[DD-r2SCANH] MnNa2SiO4 (Pc), neutral manganese self-interstitial, 32-atom cell (remark: doubtful): calculated maximum gap around the Fermi energy = 2.090 eV
[TM] yttrium iridium gallium silicide Y2Ir3GaSi4 (C222), lead-on-silicon substitution (site 3 of 3), 1 in 12: electronic density of states near the Fermi level (within about 0.4 eV) = 0.463 states/eV per atom
[r2SCAN+rVV10] cesium lead chloride CsPb2Cl5 (Immm), (100) surface, 10.8 Å film: surface energy γ = 0.33 J m-2
[MGGAC] tantalum oxide Ta2O5 (Cmmm), ruthenium-on-tantalum substitution, 1 in 8: net μ_spin per cell = 3.022 Bohr magnetons
[TM] Y2IrPd3Ga4 intermetallic (P-4m2), neutral vacant palladium site (4-fold site), 30-atom cell: electronic density of states near the Fermi level (within about 0.4 eV) = 0.564 states/eV per atom
[HSE06] TaCu3Zn2 intermetallic (P4/mmm), neutral vacant zinc site, 24-atom cell, from the pure elements (remark: doubtful: it includes the strain energy of another functional's geometry): ΔE_f = 1.53 eV
[PET-OMat-S+D3(BJ) (machine-learned potential)] ordered In0.375Al0.625P0.125As0.875 (Pm), neutral vacant indium site (site 2 of 3), 32-atom cell, from the pure elements: ΔE_f = 3.19 eV
[MACE-MPA-0 (machine-learned potential)] RuNi8 (I4/mmm): C44 = 133.8 GPa, Poisson's ratio (Voigt–Reuss–Hill average) = 0.303, longitudinal wave velocity of the polycrystalline aggregate = 6.099 km/s, polycrystalline shear wave velocity = 3.245 km/s, Debye temperature derived from elastic moduli = 480.7 K
[HSE06] VIr2Al8 intermetallic (Immm), (001) surface, 16.6 Å film: electron work function = 4.74 eV
[r2SCAN+rVV10] Al2Ge2O7 (P2_1/m), neutral antisite aluminum on the germanium sublattice (site 1 of 2), 44-atom cell: net μ_spin per cell = 1 Bohr magnetons, largest local magnetic moment (spin contribution) = 0.428 Bohr magnetons
[HSE03] Zr5ZnSn3 intermetallic (P6_3/mcm), gold-on-zinc substitution, 1 in 4: electronic density of states near the Fermi level (within about 0.4 eV) = 0.634 states/eV per atom
[r2SCAN+D3(BJ)] InAl2NAs2 (Cm), (010) surface, 3.7 Å film: calculated energy band gap = 2.09 eV
[vdW-DF-cx] Nb2Pd9Bi intermetallic (P4/mmm), tungsten-on-niobium substitution, 1 in 4: electronic density of states near the Fermi level (within about 0.4 eV) = 0.826 states/eV per atom
[HSE06] FeZn intermetallic (P4/mmm), (110) surface, 7.1 Å film (remark: doubtful: the cells may be in different spin or electronic states, so their differences needn't come from the stated change): electron work function = 4.14 eV
[r2SCAN] Heusler FeCo2Si, platinum-on-iron substitution, 12.5% Pt: electronic density of states near the Fermi level (within about 0.4 eV) = 0.333 states/eV per atom, spin polarization near the Fermi level = -12.81 %, net μ_spin per cell = 44.23 Bohr magnetons, largest local magnetic moment (spin contribution) = 3.130 Bohr magnetons
[PBEsol] MgPd3O6 (Cmmm), Li substituting for Mg, 1 in 4 (remark: doubtful): net μ_spin per cell = 0.133 Bohr magnetons, largest local magnetic moment (spin contribution) = 0.015 Bohr magnetons